Simulation summary

Q: What does PBEsol on HSE06 geometries give for tin incorporated on the yttrium sublattice (SnY) in C-type yttrium sesquioxide (charge -2, spin 1/2, on the Y site with 6 O at a mean 2.28 Å, about C3 symmetry, nucleus: Y with 6 O at 2.21 to 2.36 Å, 3.56 Å from the atom with the most spin, mean of 3 alike) (remark: this charge is never the stable one; the isotropic part lacks core polarization)?
A: The isotropic ⁸⁹Y hyperfine coupling a is -6.49 MHz and the axial ⁸⁹Y hyperfine coupling b (A∥ = a + 2b) is -1.59 MHz.